Calculations on the TaBr₅* → TaBr₄* + Br* step on Si-terminated TaSi₂(101̄2) at a CH₃ precoverage of 6.5 nm⁻² (cell cross-section 1.53 nm^2) with r²SCAN+rVV10//rev-vdW-DF2 (remark: the same calculation in rev-vdW-DF2 missed its lab check on clean surfaces' barriers; the saddle has no imaginary mode on a rigid slab; the surface itself rearranges; the layer rearranges into a higher form than its reference, and a lower one may exist; getting through the layer probably has a higher barrier) yield an energy of the transition state relative to the gas-phase reactant of -0.51 eV.
Calculations on the transition state of hydrogen in-diffusion at the (111) surface of molybdenum (Γ_H = 9.7 nm⁻² (5 atoms per cell), only the most weakly bound adatom displaced, between the most stable site 0–2.15 Å deep and the most stable site 2.15–4.3 Å deep) with rev-vdW-DF2 yield a largest displacement of a host atom (in the cell, from all its H atoms together) of 0.21 Å and a strain energy of the host lattice (in the cell, from all its H atoms together) of 0.53 eV.
Calculations on substitutional manganese on the titanium site (Mn(Ti)) in tetragonal strontium titanium oxide (net magnetization 3 μB (q = 0), 4 μB (q = -1)) with HISS (remark: depends on the cell's size; may include a distortion of the host itself; such values missed their lab check) yield a relaxation energy (charge 0, from the geometry of charge -1) of 1.41 eV, a Huang Rhys factor (charge 0, from the geometry of charge -1) of 32, an effective phonon energy (charge 0, along the 0/-1 configuration coordinate) of 38 meV, a relaxation energy (charge -1, from the geometry of charge 0) of 1.57 eV, a Huang Rhys factor (charge -1, from the geometry of charge 0) of 34 and an effective phonon energy (charge -1, along the 0/-1 configuration coordinate) of 41 meV.
With rev-vdW-DF2, we obtain for the band of the O-H stretch of OH bonded to Ga (mixed with the O-H stretch of OH bonded to In and Zr; one mode per cell) at the reacting site after the step O-ZrCl3* + H2O → O-ZrCl2(OH)* + HCl (earlier: ZrCl4 binds at O-H and loses Cl as HCl) on amorphous InGaZnO4 with 6.9 OH per nm² (1.2 nm² cell) (remark: such values missed their lab check in r2SCAN+rVV10; one small patch, and a learned potential made the glass; other bonds also changed, which the equation doesn't show; the product may have lower forms) a harmonic wavenumber of 3679 cm-1.
With B2GP-PLYP-D3(BJ)//ωB97X-D3(BJ), we obtain for the gas-phase dissociative ionization e⁻ + SiF3(NMe2) → SiF3 + NMe2⁺ (rearranged) + 2 e⁻ (remark: not checked against measurements) a thermochemical threshold energy at 0 K of 10.23 eV.
Calculations on a silicon dangling bond with one oxygen and two silicon neighbors close to the interface of a HfO₂/SiO₂ bilayer on Si(001) (model 2) (0.5 Å into the Si from interface 1, the upper (001) face of Si against SiO2, total charge 0, reaction: Si• + HCl → Si-Cl + H) with r²SCAN+rVV10 (remark: one path at one site in one model; not checked against measurements) yield a forward barrier of 0.53 eV, a reverse barrier of 0.42 eV and a reaction energy (final less initial state) of 0.11 eV.
Calculations on CH₂CCC adsorbed on the Co/Si-terminated CoSi₂(110) surface with optB88-vdW//rev-vdW-DF2 (remark: the same calculation in rev-vdW-DF2 missed its lab check) yield a formation energy (against CH4(g) and H2(g)) of 5.50 eV.
With RPBE + defect scattering theory, we obtain for Ge on Si's site near Si on Ni's site in cubic nickel disilicide (Fm3̄m) (remark: not checked against measurements; the real crystal may never be dilute in its defects) a residual resistivity in the dilute limit of 14.7 μΩ cm per at.%.
With optB88-vdW//rev-vdW-DF2, we obtain for adsorbed SiH₃SiH₂SiH₂ on Si-terminated NbSi₂(101̄2) carrying 9.1 pre-adsorbed Cl per nm² (cell cross-section 1.53 nm^2) (remark: the same calculation in rev-vdW-DF2 missed its lab check on clean surfaces; the surface itself rearranges; the layer rearranges into a higher form than its reference, and a lower one may exist; an adsorbed state may be short-lived; the layer has a lower arrangement that the search missed; the search may have missed a lower arrangement of the layer; may include a further rebuilding of the surface) a change in adsorption energy from the clean surface (positive if weaker) of 0.49 eV.
Calculations on the reaction O-Si(SiCl3)Cl2* + Me2NNH2 → O-Si(SiCl3)Cl(NHNMe2)* + HCl (co-reactant's ligand exchange; following O-H* + Si2Cl6 → O-Si(SiCl3)Cl2* + HCl; the grafted Si is bonded to one O of the surface; SiCl3 = trichlorosilyl) on α-cristobalite SiO₂(101) with a single-silanol surface concentration of 4.9 × 10¹⁴ cm⁻² (slab area 1.63 nm² per cell) with r²SCAN+rVV10 (remark: not checked against measurements) yield an adsorption energy before reaction (negative if bound) of -0.99 eV, a reaction energy (from the separated reactants to the separated products) of -0.04 eV, a reaction energy (from the separated reactants to the separated products, at the best site found) of -0.14 eV, a reaction energy (from the separated reactants to the adsorbed products, before desorption) of -0.50 eV and a desorption energy of the gaseous product of 0.46 eV.
Calculations on the nucleophilic cleavage by F⁻ of the Si–N bond in the SiF₃-NHSiH₃ cluster model of Si3N4 in aqueous media (associative pathway, 2 additional explicit waters, etchant concentration 1 mol/L) with DLPNO-CCSD(T)/CBS//B3LYP-D4 plus ωB97M-V/SMD solvation (remark: this method missed its lab check) yield a Gibbs energy of the fourth transition state relative to the separated reactants (Si-N breaks, 25 °C) of -46.8 kJ/mol and a Gibbs energy of the product complex relative to the separated reactants (25 °C) of -65.4 kJ/mol.
Calculations on chlorine interstitial defect in a-In-Ga-O, In/Ga = 2/1 with DD-PBE0 (remark: a learned potential made the glass; not checked against measurements; a lower hop is often missed; one hop doesn't show how mobile it is; the sites that gave a value needn't be typical) yield a standard deviation over sites of the lowest single-hop barrier (charge -1, Cl moves to another place) of 0.36 eV.
Calculations on tetragonal (P42/nmc) HfO₂ co-doped with 12.5 at.% Y and 6.25 at.% W (cation basis) (unstressed, disorder represented by a single Hf₂₆Y₄W₂O₆₄ quasirandom cell) with r²SCAN (remark: the same calculation in r2SCAN+rVV10 missed its lab check; the tetragonal cell is distorted, and is tetragonal only on average) yield an energy relative to the polar Pca21 phase of 0.5 meV per formula unit.
With r²SCAN+rVV10, we obtain for the reaction N-SiH2(NHtBu)* + H → N-SiH(NHtBu)* + H2 (hydrogen abstraction by a radical; following N-H* + SiH2(NHtBu)2 → N-SiH2(NHtBu)* + tBuNH2; the grafted Si is bonded to one NH of the surface) on (0001)-oriented beta-Si₃N₄ with surface concentrations of 6.0 NH₂/nm2 and 6.0 NH/nm2 (slab area 1.50 nm² per cell) a highest occupied level of the slab (before the step, relative to vacuum) of -4.35 eV, a lowest unoccupied level of the slab (before the step, relative to vacuum) of -0.59 eV and a change in the cell's outward dipole (at the transition state, from the surface before the step) of -0.01 e Å.
With r²SCAN+rVV10, we obtain for the etch step (*Si)GeBr3 + H(g) → *Si• + GeHBr3(g) (H• breaking the last Ge-Si back bond, from the Ge side) on Si(111) capped by a monolayer of H, one on each topmost Si (1.15 nm^2 surface supercell) a zero-point correction to the activation barrier (from the adsorbed state) of 0.02 eV and a zero-point correction to the transition-state energy (relative to the separated reactants) of 0.05 eV.
Calculations on the fluorine–vacancy complex (F(O)–V(Mg)) in magnesium monoxide (charge +2, spin 3/2, about C2v symmetry, nucleus: F with 5 Mg at 2.09 to 2.18 Å, part of the defect, 3.05 Å from the atom with the most spin) with HSE (remark: HSE06, which gave the structure, may spread the hole too far) yield a net spin on the atom (in its Voronoi cell) of 0.000 electrons and a net p spin on the atom (in its PAW sphere) of 0.001 electrons.